hafnium titanium vanadium telluride (HfTiVTe₆) (P3m1); rev-vdW-DF2; lattice constant a: 3.789 Å; lattice constant c: 19.56 Å; density: 7.122 g/cm³; mean distance to the nearest neighbour: 2.787 Å
magnesium gold indium sulfide (Mg₂AuInS₄) (I-42m); HSE06; lattice constant a: 5.767 Å; lattice constant c: 11.23 Å; density: 4.346 g/cm³; mean distance to the nearest neighbour: 2.463 Å; shortest distance from In to its first shell of neighbours: 2.467 Å; longest distance from In to its first shell of neighbours: 2.467 Å
Mo₂Mn₂FeCoGa₂ (P-4m2); PBEsol; lattice constant a: 4.092 Å; lattice constant c: 5.824 Å; density: 9.469 g/cm³; mean distance to the nearest neighbour: 2.497 Å
Ca₂Ti₂As₂OCl₂ (I4/mmm), -0.75% isotropic strain within the (001) plane; PBEsol; lattice constant a: 4.096 Å; lattice constant c: 19.73 Å; density: 4.141 g/cm³; mean distance to the nearest neighbour: 2.484 Å; shortest distance from As to its first shell of neighbours: 2.706 Å; longest distance from As to its first shell of neighbours: 2.706 Å
famatinite-type In₃GaAs₄ (I-42m), uniaxial strain ∥ [001]: -3%; r2SCAN; lattice constant a: 6.064 Å; lattice constant c: 11.62 Å; density: 5.548 g/cm³; mean distance to the nearest neighbour: 2.528 Å; shortest distance from Ga to its first shell of neighbours: 2.465 Å; longest distance from Ga to its first shell of neighbours: 2.465 Å
Fe₆GaTl intermetallic (P4/mmm), +0.75% isotropic strain within the (001) plane; PBEsol; lattice constant a: 3.771 Å; lattice constant c: 7.132 Å; density: 9.975 g/cm³; mean distance to the nearest neighbour: 2.550 Å; shortest distance from Tl to its first shell of neighbours: 2.666 Å; longest distance from Tl to its first shell of neighbours: 2.681 Å
Fe6NiPtN2 (I4/mmm); r2SCAN; lattice constant a: 5.399 Å; lattice constant c: 7.632 Å; density: 9.209 g/cm³; mean distance to the nearest neighbour: 2.067 Å
Li₃PSe₄ (Pmn2₁), -0.8% isotropic strain within the (010) plane; HSE06; lattice constant a: 8.121 Å; lattice constant b: 6.981 Å; lattice constant c: 6.492 Å; density: 3.318 g/cm³; mean distance to the nearest neighbour: 2.318 Å; shortest distance from P to its first shell of neighbours: 2.203 Å